Computed values

compound, symmetry, functional, remark, result
ScHf₅ intermetallic, #189, r2SCAN, -, resistivity times mean free path along worst axis 19.5 ×10⁻¹⁶ Ω m²
Ti4PdAl, P4/mmm, r2SCAN, -, permittivity at 633 nm (ε1) -5.7; permittivity at 633 nm (ε2) 27
MgPtZn, Imma, r2SCAN, -, permittivity at 633 nm (ε1) -8.7; permittivity at 633 nm (ε2) 11
scandium zinc silicide Sc₂ZnSi₂, #127, r2SCAN, -, resistivity times mean free path along worst axis 39.9 ×10⁻¹⁶ Ω m²
Rb2AgI3, Pnma, r2SCAN + spin-orbit coupling, -, r2SCAN gap with the coupling 2.96 eV
CdO₆PbSe₂, #148, r2SCAN shifted to the HSE06 gap, -, onset of direct absorption at 1 per μm 4.37 eV; calculated onset above band gap 0.05 eV; onset of direct absorption at 10 per μm 4.74 eV; direct absorption at 589 nm 0.00 per μm; efficiency of an ideal solar cell 0.5 μm thick by direct absorption 0.0 %
U₂Ga₃Al intermetallic, #194, r2SCAN, -, "electrons per atom (filled shells, Ga 4p) 2.0; band centre from the Fermi level (filled shells, Ga 4p) -3.31 eV; electrons per atom (filled shells, Al 3p) 1.9; band centre from the Fermi level (filled shells, Al 3p) -3.86 eV"
hafnium nickel germanide Hf₂NiGe₂, #12, r2SCAN, "metallic, and in good metals electrons carry most of the heat", bulk over shear modulus 1.96; longitudinal sound speed 4.87 km/s; transverse sound speed 2.68 km/s; mean sound speed 2.99 km/s; Debye temperature 351 K; minimum lattice thermal conductivity 0.88 W/(m K)
FePd₁₂Cu₆ intermetallic, #148, r2SCAN, -, states at the Fermi level 0.59 per eV per atom
Y3Pt4In7, C2/m, r2SCAN, -, "electrons per atom (filled shells, Y 4d) 1.9; band centre from the Fermi level (filled shells, Y 4d) -2.45 eV; electrons per atom (filled shells, Pt 5d) 9.0; band centre from the Fermi level (filled shells, Pt 5d) -3.42 eV; electrons per atom (filled shells, In 5s) 1.1; band centre from the Fermi level (filled shells, In 5s) -6.13 eV"
ScHfRuRh intermetallic, #216, r2SCAN, -, reflectance (450 nm) 38 %; reflectance (550 nm) 45 %; reflectance (633 nm) 49 %; reflectance (650 nm) 52 %
barium strontium gallium germanide BaSrGaGe, #38, r2SCAN, -, field gradient Vzz (Ge) -6.05 ×10²¹ V/m²; field gradient's asymmetry (Ge) 0.34; quadrupole coupling size (Ge) 28.7 MHz; highest NQR line (Ge) 4.73 MHz
CaAuAl, Pnma, r2SCAN, -, width of hyperbolic range 0.00 eV; mean interband ε2 from 800 to 2500 nm 41
magnesium nickel oxide MgNi₂O₄, #63, r2SCAN+U, -, states at the Fermi level 0.19 per eV per atom
nickel zinc germanide Ni₆Zn₂Ge, #189, r2SCAN, -, absorption of a small sphere in water (400 to 700 nm) 23 μm²/μm³; absorption of a small sphere in water (700 to 1350 nm) 5.3 μm²/μm³
rhombohedral BiFeO₃, #161, r2SCAN+U, -, field gradient Vzz (Bi) -32.8 ×10²¹ V/m²; field gradient's asymmetry (Bi) 0.00; quadrupole coupling size (Bi) 335 MHz; highest NQR line (Bi) 55.8 MHz; field gradient Vzz (Fe) 2.56 ×10²¹ V/m²; field gradient's asymmetry (Fe) 0.00